## zinc-blende Si$_{0.5}$Ge$_{0.5}$ (F-43m), P dopant on a Ge site complexed with F in an interstitial position (P$_{\mathrm{Ge}}$–F$_{\mathrm{i}}$), an ordered alloy, charge 0, C3v symmetry, local vibrational mode: the 5th highest of 5, 2-fold degenerate, in a phonon gap
r2SCAN results
remark: its lab check passed, but had no case like this
harmonic frequency: 252 cm-1

## BN (F-43m), C dopant on a B site complexed with H in an interstitial position (C$_{\mathrm{B}}$–H$_{\mathrm{i}}$), charge 0, C3v symmetry, local vibrational mode: the 2nd highest of 2, a bend or wag of H across its bonds to C and N, 2-fold degenerate
PBEsol at r2SCAN's lattice results
harmonic frequency: 1511 cm-1

## Si(100)-(2×1), with one H on each dimer atom, band of the antisymmetric C-H stretch of CH3 bonded to C (12 modes per cell) at the reacting site after the step Si-H* + Hf(NEt2)4 → Si-Hf(NEt2)3* + HNEt2, 1.2 nm² cell
PBEsol results
remark: the product may have lower forms
harmonic vibrational frequency (intensity-weighted average): 3027 cm-1

## α-cristobalite SiO2(101) with 4.9 single silanols per nm², band of the antisymmetric N-C stretch of CH2 bonded to C and N (mixed with the skeletal bend at CH2 bonded to two C; one mode per cell) at the reacting site after the step O-H* + SiMe3(NC4H8) → O-SiMe2(NC4H8)* + CH4, 1.6 nm² cell
rev-vdW-DF2 results
remark: such values missed their lab check in r2SCAN+rVV10; the product may have lower forms
harmonic vibrational frequency: 1055 cm-1

## bare Mo(110), band of the C-H stretch of CH bonded to two C and Mo (one mode per cell) at the reacting site after the step RuCp2 → Ru(C5H5)* + C5H5*, 1.1 nm² cell
r2SCAN+rVV10 results
remark: such values missed their lab check in r2SCAN+rVV10; the product may have lower forms
harmonic vibrational frequency: 3194 cm-1
Morse-estimated fundamental ν$_{01}$: 3065 cm-1
harmonic frequency with H replaced by D: 2362 cm-1

## amorphous InGaZnO$_{4}$ surface with 6.9 OH groups per nm², band of the bend of OH bonded to two Zn (the higher in wavenumber of 2 such; one mode per cell) at the reacting site after the step O-H* + O-WF5* → (O)2WF4* + HF (earlier: WF6 binds at O-H and loses F as HF), in-plane cell area of 1.2 nm²
rev-vdW-DF2 results
remark: such values missed their lab check in r2SCAN+rVV10; one small patch, and a learned potential made the glass; the product may have lower forms
harmonic vibrational frequency: 934 cm-1

## pristine α-Al$_{2}$O$_{3}$(0001), band of the Al-O stretch of O bonded to three Al and Hf (mixed with the antisymmetric Al-O stretch of O bonded to three Al and Hf; Hf-O stretch of O bonded to three Al and Hf; one mode per cell) at the reacting site after the step HfCl4 → HfCl3* + Cl*, in-plane cell area of 1.4 nm²
rev-vdW-DF2 results
remark: such values missed their lab check in r2SCAN+rVV10; other bonds also changed, which the equation doesn't show; the product may have lower forms
harmonic vibrational frequency: 740 cm-1

## clean Ir(111), band of the umbrella of CH3 bonded to N (mixed with the antisymmetric deformation of CH3 bonded to N; 7 modes per cell) at the reacting site after the step Ti(NMe2)4 → Ti(NMe2)3* + NMe2*, in-plane cell area of 1.0 nm²
r2SCAN+rVV10 results
remark: such values missed their lab check in r2SCAN+rVV10; the product may have lower forms
harmonic vibrational frequency (intensity-weighted average): 1426 cm-1
harmonic frequency with H replaced by D: 1057 cm-1

## MgO (Fm-3m), O interstitial (O$_{\mathrm{i}}$), charge -2, Td symmetry, local vibrational mode: the only one, 3-fold degenerate
r2SCAN results
remark: its lab check passed, but had no case like this
harmonic frequency: 831 cm-1
ω$_{harm}$ (reduced displacement set for functional comparison): 833 cm-1
harmonic vibrational frequency with ¹⁸O substituted for ¹⁶O at the defect O atom: 802 cm-1

## hydroxylated m-HfO$_{2}$(-111) (2.3 terminal OH and 2.3 μ-OH per nm²), band of the bend of CH bonded to two C and Ru (mixed with the C-C stretch of CH bonded to two C and Ru; the 3rd highest in wavenumber of 6 such; 2 modes per cell) at the reacting site after the step O-H* + RuCp2 → O-Ru(C5H5)* + CpH, in-plane cell area of 1.3 nm²
rev-vdW-DF2 results
remark: such values missed their lab check in r2SCAN+rVV10; the product may have lower forms
harmonic vibrational frequency (intensity-weighted average): 1035 cm-1

## Ru(0001) + 1/4 ML O (hcp hollows, 2×2), band of the umbrella of CH3 bonded to N (mixed with the antisymmetric deformation of CH3 bonded to N; one mode per cell) at the reacting site after the step SiMe3(NMe2) → SiMe3* + NMe2*, in-plane cell area of 1.0 nm²
r2SCAN+rVV10 results
remark: such values missed their lab check in r2SCAN+rVV10; the product may have lower forms
harmonic vibrational frequency: 1418 cm-1
harmonic frequency with H replaced by D: 1024 cm-1

## zinc-blende InP (F-43m), Cd on In's site next to interstitial H, charge 0, C3v symmetry, local vibrational mode: the highest of 3 found about its light atoms, mainly a stretch of P-H
HSE06 at r2SCAN's lattice results
harmonic frequency calculated in the 64-atom host supercell with one k-point: 2467 cm-1

## 4H-SiC, P dopant on a Si site complexed with a S dopant on a C site (P$_{\mathrm{Si}}$–S$_{\mathrm{C}}$), 4H polytype, charge +1, Cs symmetry, local vibrational mode: the 2nd highest of 3, mostly of atoms other than the defect's P, in a phonon gap
PBEsol at r2SCAN's lattice results
remark: its lab check passed, but had no case like this
harmonic frequency: 677 cm-1

## wurtzite AlN (P6$_{3}$mc), C dopant on a N site (C$_{\mathrm{N}}$), charge +4, Cs symmetry, local vibrational mode: the only one, mainly a stretch of N-C
r2SCAN results
harmonic frequency: 1426 cm-1
ω$_{harm}$ (¹²C → ¹³C at the defect's C): 1395 cm-1
ν̃_harm (¹⁴N → ¹⁵N at an N 1.29 Å from the defect C): 1405 cm-1

## W(110) with O occupying threefold hollows at half-monolayer coverage, (2×1), band of the symmetric C-H stretch of CH3 bonded to Si (3 modes per cell) at the reacting site after the step SiMe3(NMe2) → SiMe3* + NMe2*, in-plane cell area of 1.1 nm²
r2SCAN+rVV10 results
remark: such values missed their lab check in r2SCAN+rVV10; the product may have lower forms
harmonic vibrational frequency (intensity-weighted average): 3013 cm-1
Morse-estimated fundamental ν$_{01}$: 2884 cm-1
harmonic frequency with H replaced by D: 2166 cm-1

## β-Si3N4(0001) with 6.0 NH2 and 6.0 NH per nm², loss peak (mostly the N-H stretch of weakly hydrogen-bonded NH bonded to two Si) in the infrared difference spectrum (after less before, reacting groups only, field normal to the surface, 20 cm-1 line width) of the step Ru(chd)(CO)3 → Ru(chd)(CO)2* + CO (chd = 1,3-cyclohexadiene), 1.5 nm² cell
r2SCAN+rVV10 results
remark: such values missed their lab check in r2SCAN+rVV10; the product may have lower forms
harmonic vibrational frequency: 3397 cm-1

## 2H-WSe$_{2}$, Se vacancy complexed with H in an interstitial position (V$_{\mathrm{Se}}$–H$_{\mathrm{i}}$), 2H polytype, at the measured lattice, charge 0, Cs symmetry, local vibrational mode: the highest of 3
r2SCAN results
harmonic frequency: 1199 cm-1
harmonic LVM frequency ω after D-for-H substitution at the defect: 850 cm-1

## clean Au(111), band of the antisymmetric deformation of CH3 bonded to N (4 modes per cell) at the reacting site after the step SiMe3(NMe2) → SiMe3* + NMe2*, in-plane cell area of 1.2 nm²
r2SCAN+rVV10 results
remark: such values missed their lab check in r2SCAN+rVV10; the real surface's full reconstruction is left out; the product may have lower forms
harmonic vibrational frequency (intensity-weighted average): 1463 cm-1
harmonic frequency with H replaced by D: 1056 cm-1

## cubic Y2O3 (Ia-3), Ge on Y's site next to Si on Y's site, charge +2, C1 symmetry, local vibrational mode: the 3rd highest of 4 found about its light atoms
HSE06 at r2SCAN's lattice results
remark: its lab check passed, but had no case like this
harmonic frequency: 767 cm-1

## zinc-blende GaAs (F-43m), Zn dopant on a Ga site complexed with H in an interstitial position (Zn$_{\mathrm{Ga}}$–H$_{\mathrm{i}}$), charge 0, C3v symmetry, local vibrational mode: the highest of 2, mainly a stretch of As-H
HSE06 at r2SCAN's lattice results
remark: rough, as the stretch pulls hard on its neighbours
harmonic frequency calculated in the 64-atom host supercell with one k-point: 2264 cm-1

## rhombohedral LaAlO$_{3}$, N dopant on an O site complexed with a La vacancy (N$_{\mathrm{O}}$–V$_{\mathrm{La}}$), charge +1, C1 symmetry, local vibrational mode: the highest of 2 found about its light atoms
HSE06 at r2SCAN's lattice results
remark: its lab check passed, but had no case like this
harmonic frequency: 1124 cm-1

## alpha-GaN, B dopant on a Ga site complexed with a Sc dopant on a Ga site (B$_{\mathrm{Ga}}$–Sc$_{\mathrm{Ga}}$), charge 0, Cs symmetry, local vibrational mode: the 2nd highest of 6
RPBE at r2SCAN's lattice results
remark: may lie within the host's longitudinal optical band
harmonic frequency: 771 cm-1